When orthorhombic Cd$_2$MnO$_4$ [Fmmm] is calculated with PBEsol, the formation enthalpy is -1.24 eV atom⁻¹.
When orthorhombic Hf$_3$SnO$_8$ [Amm2] is calculated with PBE, the formation enthalpy is -3.00 eV atom⁻¹.
We ran LAK on monoclinic PbHg$_5$S$_3$Se$_3$ [Cm] (remark: doubtful: it includes the strain energy of another functional's geometry) and found that its formation enthalpy is -0.12 eV atom⁻¹.
We ran RPBE on monoclinic ScAlO$_3$ [C2/m] (remark: doubtful: it includes the strain energy of another functional's geometry) and found that its formation enthalpy is -3.16 eV atom⁻¹.
We ran LDA on InGa3Se4 [P3m1] and found that its formation enthalpy is -0.54 eV atom⁻¹.
We ran r²SCAN+rVV10 on monoclinic SnMoSe$_4$ [P2/m] (remark: doubtful: it includes the strain energy of another functional's geometry) and found that its formation enthalpy is -0.38 eV atom⁻¹.
When tetragonal FePt$_2$Li [P4/mmm] is calculated with MACE-MPA-0 (machine-learned potential) (remark: not the ground state), the formation enthalpy is -0.38 eV atom⁻¹.
We ran PET-OMat-S (machine-learned potential) on tetragonal LaNi$_2$B$_2$C [I4/mmm] and found that its formation enthalpy is -0.46 eV atom⁻¹.
When tetragonal NaAg$_2$PS$_4$ [I$\bar{4}$2m] is calculated with PET-OMat-S (machine-learned potential), the formation enthalpy is -0.44 eV atom⁻¹.
When orthorhombic Mg$_6$SnP [Amm2] is calculated with LDA, the formation enthalpy is -0.05 eV atom⁻¹.
When monoclinic ordered PtS$_{0.5}$Se$_{1.5}$ [C2/m] is calculated with optB88-vdW (remark: doubtful: it relaxed to a cell whose proportions differ from the given one's by over 8%), the formation enthalpy is -0.41 eV atom⁻¹.
We ran RPBE on GeSiO4 [C2221] and found that its formation enthalpy is -1.89 eV atom⁻¹.
When Mo3C [Pnma] is calculated with PBEsol, the formation enthalpy is -0.03 eV atom⁻¹.
When CaAl2TiO6 [R32] is calculated with PBEsol, the formation enthalpy is -2.97 eV atom⁻¹.
When orthorhombic TiWRu$_3$Ni$_3$ [Pmm2] is calculated with PBE, the formation enthalpy is -0.19 eV atom⁻¹.
When rhombohedral TaWCSi [R3m] is calculated with TPSS (remark: doubtful: it includes the strain energy of another functional's geometry), the formation enthalpy is -0.15 eV atom⁻¹.
When ZrWTe8 [P422] is calculated with revPBE (remark: doubtful: it includes the strain energy of another functional's geometry), the formation enthalpy is -0.23 eV atom⁻¹.
We ran PET-OMat-S (machine-learned potential) on cubic AgCu$_2$In [F$\bar{4}$3m] and found that its formation enthalpy is 0.08 eV atom⁻¹.
We ran r2SCAN on orthorhombic ordered Ga$_{0.5}$Al$_{0.5}$As [Pmn2$_1$] and found that its formation enthalpy is -0.54 eV atom⁻¹.
When rhombohedral Mn$_3$ZnFe$_8$O$_{16}$ [R3m] is calculated with PBE+U, the formation enthalpy is -1.82 eV atom⁻¹.
Experiment gives ZnO (wurtzite, P63mc) a formation enthalpy of -350 kJ/mol (300 K). We ran LDA on B3 ZnO and found that its formation enthalpy is -1.70 eV atom⁻¹.
When orthorhombic ordered BaZr$_{0.5}$Ti$_{0.5}$S$_3$ [Pmm2] is calculated with SevenNet-l3i5 (machine-learned potential), the formation enthalpy is -1.70 eV atom⁻¹.
We ran PBE+U on monoclinic Ba$_2$Cr$_2$MnO$_8$ [C2/m] and found that its formation enthalpy is -2.42 eV atom⁻¹.
In experiments on MgO (Fm-3m), the formation enthalpy is -601.7 kJ/mol (NaCl type, 298 K). We ran r2SCAN on MgO and found that its formation enthalpy is -2.97 eV atom⁻¹.